First-principles data

corundum-type In2O3 (space group R-3c), neutral O vacancy, 40-atom cell, O-rich by r2SCAN+D3(BJ)-ATM -> ΔE_f 4.3 eV
Tl3ClBr2 (space group P-6m2), neutral H interstitial, under -2.4% of biaxial strain in the (0001) plane (on the ordered crystal's own axes), 24-atom cell, from the pure elements by MACE-MPA-0 (machine-learned potential) -> ΔE_f 1.5 eV
tetragonal tungsten digermanide (space group I4/mmm), point defect Va_W⁰, W-rich environment, 27 atoms per supercell by DFT (LDA) (remark: doubtful: it includes the strain energy of another functional's geometry) -> ΔE_f 1.5 eV
β-disodium disulfide (space group P6₃/mmc), point defect Va_S⁰, Na-rich environment, 32 atoms per supercell by PET-OMat-S (machine-learned potential) -> ΔE_f -1.0 eV
orthorhombic RuPtCu₂Al₈ (space group C222), point defect Va_Al⁰ (next to 11 Al, 2 Cu, 1 Pt and 1 Ru), 36-atom supercell, elemental reference states by rSCAN (remark: doubtful: it includes the strain energy of another functional's geometry) -> ΔE_f 1.5 eV
monoclinic AgCu₂Al₃ (space group P2/m), point defect Va_Al⁰ (next to 4 Ag, 6 Al and 2 Cu), 36-atom supercell, elemental reference states by WC (remark: doubtful: it includes the strain energy of another functional's geometry) -> ΔE_f 0.7 eV
hexagonal NbMoS₄ (space group P6̄m2), point defect Mo_Nb⁰, 24-atom supercell, elemental reference states by DFT (LDA) (remark: doubtful: it includes the strain energy of another functional's geometry) -> ΔE_f 0.3 eV
tetragonal silver(I) perrhenate (space group I4₁/a), point defect Va_Ag⁰, 48-atom supercell, elemental reference states by SCAN (remark: doubtful: it includes the strain energy of another functional's geometry) -> ΔE_f 1.8 eV
Mg4Zn3O7 (space group Cm), neutral Zn vacancy (site 3 of 3), 28-atom cell, from the pure elements by SevenNet-l3i5 (machine-learned potential) -> ΔE_f 4.2 eV
trigonal ZrTi₂N₃ (space group P3̄m1), point defect Zr_Ti⁰, 24-atom supercell, elemental reference states by PET-OMAD-S (machine-learned potential) -> ΔE_f 0.3 eV
HfTaC2 (space group R-3m), neutral Ta vacancy, 28-atom cell, from the pure elements by DFT-r2SCAN -> ΔE_f 6.1 eV
tetragonal ordered Ge₀.₅Si₂.₅N₄ (space group I4̄), point defect Va_Si⁰ (site 2 of 2), 28-atom supercell, elemental reference states by DFT-PBE (remark: doubtful: it includes the strain energy of another functional's geometry) -> ΔE_f 9.8 eV